Computed values

amorphous SiO2 surface bearing 4.1 OH groups per nm², reaction O-H* + Ta(NtBu)(NMe2)3 → O-Ta(NtBu)(NMe2)2* + HNMe2 (Ta(NtBu)(NMe2)3 = (tert-butylimido)tris(dimethylamido)tantalum), 1.45 nm² cell, gas at 10 Pa by transition-state theory on ωB97M-V//r2SCAN+rVV10 (remark: r2SCAN+rVV10 missed its lab check on sticking probabilities; a lower path may exist; one patch of a glass that a learned potential made; the saddle may be that of another motion; the slab has a lower form) => Arrhenius activation energy referenced to the adsorbed state at 250 °C 0.21 eV, log10 of the surface reaction rate constant relative to the adsorbed state, k in s⁻¹, T = 250 °C 10.1, log10 of the rate constant of the reverse reaction in s⁻¹ at 250 °C 3.9, log10 of the reaction probability per impingement at T = 250 °C 0.0